Calculations on Ga5AlN5P in P3m1 (+0.75% shear strain between [1-100] and [11-20]) with GGA-PBEsol yield a N(E) within ~0.4 eV of E_F of 0.051 states/eV per atom, a strain-induced change in total energy of 0.205 meV atom⁻¹ and a τ_shear of 0.687 GPa.
With SCAN, we obtain for rutile (TiO₂) an isotropic shear modulus μ (Hill approximation) of 108.7 GPa, a Young's modulus (Voigt–Reuss–Hill average) of 282.9 GPa, a C11 of 284.7 GPa, a C12 of 215.1 GPa and a C13 of 165.0 GPa. As measured, TiO2 (P42/mnm) has a shear modulus of 111 GPa (rutile), a Young's modulus of 290 GPa (rutile), a C11 of 271.43 GPa (rutile, single crystal, 298 K), a C12 of 177.96 GPa (rutile, single crystal, 298 K) and a C13 of 149 GPa (rutile, single crystal, 293 K).
With GGA-PBEsol, we obtain for MoHfN₂ in No. 187 a heat of formation of -1.1 eV atom⁻¹.
With PBE+D3(BJ), we obtain for Hf2TiSnS8 in Cm (+1.5% biaxial strain in the (100) plane) a cell parameter a of 13.06 angstrom, a lattice parameter b of 3.615 angstrom, a lattice parameter c of 12.61 angstrom, a calculated density of 5.005 g/cm^3, an average nearest-neighbor distance ⟨d_NN⟩ of 2.500 angstrom and a minimum first-shell distance around Ti of 2.389 angstrom.
With GGA-PBE, we obtain for Ba2FeTaO6 in P4/mmm (spins alternating (001) planes) an average volume per atom of 14 Å³/atom.
With BLYP, we obtain for ordered Hf₀.₇₅Zr₀.₂₅O₂ in No. 115 (+0.8% equibiaxial strain in (100)) (remark: doubtful) a hole eff. mass (directional harmonic avg.) of 1.216 m_0.
With GGA-PBE, we obtain for Cr₂NaS₄ in No. 10 a N(E) within ~0.2 eV of E_F of 0.698 states/eV per atom, a spin polarisation of the electronic states near the Fermi level of 97.61 % and a maximum site-projected spin moment of 2.681 μB.
Calculations on MoTiSi₂ in No. 11 (-3.6% uniaxial deformation along [001]) with GGA-PBEsol yield a cell parameter a of 4.868 angstrom, a lattice parameter b of 4.040 angstrom, a lattice parameter c of 5.687 angstrom, a calculated density of 5.939 g/cm^3, an average nearest-neighbor distance ⟨d_NN⟩ of 2.507 angstrom and a minimum first-shell distance around Mo of 2.511 angstrom.